DFT results

r2SCAN predicts that V_O with added H near the a-Hf<sub>0.5</sub>Zr<sub>0.5</sub>O<sub>2</sub>/a-SiO<sub>2</sub> interface (0.3 Å into the amorphous Hf0.5Zr0.5O2 from interface 1) (remark: one site in one model; includes a wider rearrangement of the stack; its depth differs with its charge; not checked against measurements) has a H binding energy relative to interstitial H 4.0 Å into a-SiO<sub>2</sub>, positive if bound, E<sub>F</sub> at the CBM of a-Hf<sub>0.5</sub>Zr<sub>0.5</sub>O<sub>2</sub> of 1.70 eV.